We ran harmonic transition-state theory on rev-vdW-DF2 on the loss of one H atom from adsorbed CH3CH2OH to the Ru(0001) surface, leaving CH2CH2OH* and H*, at a CH2CHCHCH2 precoverage of 2.0 per nm² (1.02 nm² surface supercell) (remark: this method missed its lab check on clean surfaces' barriers; any barrier to entering the layer is left out) and found that its log10 of the reaction probability per collision from the gas (300 °C, if the layer doesn't block it) is -5.0.

We ran harmonic transition-state theory on RPBE//rev-vdW-DF2 on the reaction Rh(MeCp)(chd)* → Rh(cyclo[CH2CHCHCHCHCH])(MeCp)* + H* on Rh(111) precovered with 7.6 O per nm² (1.57 nm² cell, chd: 1,3-cyclohexadiene) (remark: the layer has a lower arrangement that the search missed; the layer rearranges into a higher form than its reference, and a lower one may exist; the search may have missed a lower arrangement of the layer; any barrier to entering the layer is left out; may be too fast, as any rise to the separated fragments isn't counted) and found that its log10 of the reaction probability per collision from the gas (300 °C, if the layer doesn't block it) is -12.7.

We ran harmonic transition-state theory on r2SCAN+rVV10//rev-vdW-DF2 on the reaction AlH3(N(CH3)3)* → AlH3* + N(CH3)3* on Ir(111) precovered with 3.1 acac per nm² (1.61 nm² cell, acac: acetylacetonate) (remark: the same calculation in rev-vdW-DF2 missed its lab check on clean surfaces' barriers; the layer has a lower arrangement that the search missed; the barrier may be far too high, as the path may not begin at the reactant's lowest pose; the layer rearranges into a higher form than its reference, and a lower one may exist; the search may have missed a lower arrangement of the layer; any barrier to entering the layer is left out; only an estimate, as no saddle converged; may be too fast, as any rise to the separated fragments isn't counted) and found that its log10 of the reaction probability per collision from the gas (300 °C, if the layer doesn't block it) is 0.0.

When CH3CH2I(a) → CH3CHI(a) + H(a) on the Mo(110) surface with a preadsorbed iodine density of 5.3 atoms/nm² (1.12 nm² surface supercell) is calculated with harmonic transition-state theory on RPBE//rev-vdW-DF2 (remark: the barrier may be too high, as the path starts above the reactants' lowest state; the layer rearranges into a higher form than its reference, and a lower one may exist), the log10 of the reaction probability per collision from the gas (300 °C, if the layer doesn't block it) is -21.1.